Simulation summary

Q: What does ωB97X-D3(BJ) give for gaseous AlMe3(PH3)⁻ (doublet, anion of: trimethyl(phosphine)aluminium) (remark: the ion is at best metastable)?
A: The Hirshfeld charge on the Al atom is 0.35 e, the Hirshfeld charge on each methyl ligand is -0.33 e, the Hirshfeld charge on the phosphine ligand is -0.38 e, the Hirshfeld spin population on the Al atom is 0.16, the Hirshfeld spin population on each methyl ligand is 0.04 and the Hirshfeld spin population on the phosphine ligand is 0.77.

Task: estimate the TASK result for an O vacancy close to the SiO2/GaN interface for the two polar orientations of GaN (4.4 Å inside the a-SiO2 layer, measured from interface 1 with the Ga-face (0001) of GaN, site bonded to 2 Si atoms) (remark: one site in one model; shallow levels aren't counted; the defect moves or rebonds away from this site).
Answer: stable charge across the gap of GaN 2 e

Task: estimate the HSE06 ΔSCF on r²SCAN+rVV10 geometries result for an N atom (in a molecule with no bond to the surface; bonded to H, C and Si; accepting an H bond from O, donating an H bond to O; one of 2 alike) of intact adsorbed SiH2(NHtBu)2 on α-cristobalite SiO2 (101) with silanol number α_OH = 4.9 nm⁻² (single silanols) (coverage 0.61 × 10¹⁴ cm⁻²) (remark: its lab check passed, but had no case like this).
Answer: core-level N 1s binding energy (from the vacuum level of the adsorbate-free surface, calibrated to one measured line) 404.19 eV

Q: What does transition-state theory on ωB97M-V//PBE0-D3(BJ) give for the gas-phase reaction Hf(OiPr)4 + H2S → Hf(OiPr)3(SH) + iPrOH (remark: not checked against measurements; the saddle lies below the separated products; the barrier from the reactants' complex may be much higher)?
A: The log10 of the rate per molecule in s⁻¹ under 100 Pa of the co-reactant (200 °C) is -0.3, the log10 of the rate per molecule in s⁻¹ under 100 Pa of the co-reactant (300 °C) is -0.1 and the log10 of the rate per molecule in s⁻¹ under 100 Pa of the co-reactant (400 °C) is 0.1.

Task: estimate the r²SCAN + Landauer transport result for interstitial H at the asymmetric 52.2° grain boundary (3 -4 0)/(2 -11 10) (Σ75) in fcc Cu (site ranked 1 of 151 from the most stable by a learned potential, 1.04 solute atoms per nm²) (remark: this method missed its lab check on pure metals' clean boundaries; may depend on the cell's size; may not be converged).
Answer: specific resistance added to the clean boundary's 0.012 fΩ m², specific resistance 0.208 fΩ m², mean electron reflection probability 19.5 % and Landauer conductance per area 0.9400 ×10¹⁵ S/m²

Q: What does r²SCAN ΔSCF on r²SCAN+rVV10 geometries give for a C atom (bonded to H, 2 C and Pt, and to Ir of the surface) of intact adsorbed Pt(MeCp)Me3 on bare Ir(111) (coverage 0.98 per nm²) (remark: not checked against measurements)?
A: The core-level C 1s binding-energy shift (relative to C bonded to H, 2 C and Pt in gaseous Pt(MeCp)Me3, 1.41, 1.43 and 2.33 Å from its heavy neighbours, after adding the adsorbate-free surface's work function) is -0.45 eV, the initial-state part of the C 1s shift (relative to C bonded to H, 2 C and Pt in gaseous Pt(MeCp)Me3, 1.41, 1.43 and 2.33 Å from its heavy neighbours, after adding the adsorbate-free surface's work function) is 1.96 eV and the final-state (screening) part of the C 1s shift (relative to C bonded to H, 2 C and Pt in gaseous Pt(MeCp)Me3, 1.41, 1.43 and 2.33 Å from its heavy neighbours, after adding the adsorbate-free surface's work function) is -2.41 eV.

Task: estimate the a collision-limit estimate on ωB97M(2)//PBE0-D3(BJ) result for the gas-phase reaction ZrBr(NMe2)3 → Zr(NMe2)3 + Br (remark: not checked against measurements).
Answer: log10 of an upper bound on the high-pressure rate constant in s⁻¹ (200 °C) -34.7, log10 of an upper bound on the high-pressure rate constant in s⁻¹ (300 °C) -25.6 and log10 of an upper bound on the high-pressure rate constant in s⁻¹ (400 °C) -19.3

Q: What does transition-state theory on ωB97M-V//r²SCAN+rVV10 give for the reaction Ru(tmm)(CO)3 → Ru(tmm)(CO)2* + CO (Ru(tmm)(CO)3 = tricarbonyl(trimethylenemethane)ruthenium) at a full inhibitor layer of butanal (bound by butanal + H* → C4H9O*; 3.0 per nm²), less one molecule per cell, on hydroxylated monoclinic ZrO2(-111), with 4.5 bridging OH per nm² (1.33 nm² cell, gas at 10 Pa) (remark: not checked against measurements; with estimated vibrations)?
A: The log10 of the net rate per site in s⁻¹, ignoring competing reactions (150 °C) is -11.7, the log10 of the net rate per site in s⁻¹, ignoring competing reactions (250 °C) is -9.7 and the log10 of the net rate per site in s⁻¹, ignoring competing reactions (350 °C) is -8.4.